DFT results

PBE+D3(BJ) run on PtPI (P3m1), sheet, 4 layers finished: cleavage energy Ecl = 0.78 J m-2
PBE+D3(BJ) run on ReSTe (P63mc), sheet, 3 layers finished: cleavage energy Ecl = 0.71 J m-2
PET-OMat-S+D3(BJ) (machine-learned potential) run on In6 S1 Se2 Te3 (Cm), freestanding sheet, layer count 1 finished: cleavage energy Ecl = 0.30 J m-2
rev-vdW-DF2 run on alpha-titanium(III) chloride, freestanding sheet, 2L finished: cleavage energy Ecl = 0.24 J m-2
r²SCAN+D3(BJ) run on β-GaSe (P63/mmc), sheet, 3 layers finished: cleavage energy Ecl = 0.26 J m-2
r²SCAN+D3(BJ) run on As1 Bi1 In2 (P4mm), freestanding sheet, 3L finished: cleavage energy Ecl = 0.61 J m-2
r²SCAN+D3(BJ) run on indium(II) telluride (P63/mmc), freestanding sheet, 3L finished: cleavage energy Ecl = 0.24 J m-2
MACE-MPA-0+D3(BJ) (machine-learned potential) run on 4H-cadmium(II) iodide, freestanding sheet, 2L finished: cleavage energy Ecl = 0.23 J m-2